- bare amorphous Al2O3, top Al atom (originally bonded to 3 O) carrying 1 HCOO (the surface has 1 H on its O atoms), 1.11 nm² cell: r2SCAN+rVV10 (remark: one patch of a glass that a learned potential made) Bader charge of the Al atom 2.58 e, Σq_Bader over the ligands -0.89 e, outward relaxation of the Al atom 0.13 Å, shortest Al–surface bond length 1.71 Å, number of bonds anchoring the aluminum atom to the surface that remain 3